Calculations on Mg8S7Se [P3m1, #156] (+0.5% uniaxial strain along [1-100]) with GGA-PBE yield a calculated band gap of 2.59 eV.

With GGA-PBE, we obtain for zinc-blende AlP a mean electronic relative permittivity of 8.117, a long-wavelength refractive index (mean over directions) of 2.849 and a birefringence (extraordinary less ordinary index) of 0.000. When AlP (F-43m) is measured, the electronic permittivity is 7.56 and the refractive index is 3.1 (zincblende).